Formula & Space group & Case & Theory & Result \\
\hline
MgSb$_2$ & Cmce & - & SevenNet-l3i5 (machine-learned potential) & lowest optical phonon frequency at Γ (imaginary shown as negative) 29.00 1/cm \\
Sc2GaAlN4 & I-4 & +1.5% uniaxial strain along [110] & r2SCAN & lowest optical phonon frequency at Γ (imaginary shown as negative) 231.5 1/cm; one-third of the trace of the high-frequency dielectric tensor 5.703; mean long-wavelength refractive index 2.388 \\
BeMgGe2As4 & I-42m & - & PET-MAD-S 1.6 (machine-learned potential) & lowest optical phonon frequency at Γ (imaginary shown as negative) 87.29 1/cm \\
Zn$_3$Hg$_2$MgSe$_6$ & Pmm2 & - & PET-MAD-S 1.6 (machine-learned potential) & lowest optical phonon frequency at Γ (imaginary shown as negative) 20.27 1/cm \\